Computed values

* CMo2N2Ta (space group P-6m2): HISS density of states N(E) averaged over approximately EF ± 0.2 eV 0.248 states/eV per atom